Calculated properties

near-interface P_Si–H complex in HfO2/SiO2/Si0.75Ge0.25(001) with Si0.75Ge0.25 strained to Si, 2.1 Å into the Si0.75Ge0.25 from interface 1, the upper (001) face of Si0.75Ge0.25 against SiO2 / TASK (remark: one site in one model; one charge is only metastable; includes a wider rearrangement of the stack; its depth differs with its charge; the same calculation in HSE06 missed its lab check) / transition level above valence band of Si0.75Ge0.25 (+2/+1): -0.36 eV / transition level above valence band of Si0.75Ge0.25 (+2/0): -0.89 eV / transition level above valence band of Si0.75Ge0.25 (+1/0): -1.43 eV
W on Si's site near the interface of pseudomorphic Si0.75Ge0.25 on Si(001), 2.0 Å into the Si from interface 1, at a site bonded to 4 Si / HSE06 (remark: one site in one model) / transition level above valence band of Si0.75Ge0.25 (0/-1): 0.79 eV / transition level below conduction band of Si0.75Ge0.25 (0/-1): 0.12 eV / transition level above valence band of Si (0/-1): 1.06 eV / transition level below conduction band of Si (0/-1): 0.07 eV
normally bonded Si-Si pair near the interface between SiO2 and the (001) face of Si0.75Ge0.25 constrained to the Si in-plane lattice parameter, 1.5 Å into the Si0.75Ge0.25 from interface 1, at a site bonded to 1 O + 3 Si / r2SCAN (remark: one site in one model; one charge is only metastable; the same calculation in HSE06 missed its lab check) / transition level above valence band of Si0.75Ge0.25 (+2/0): -1.05 eV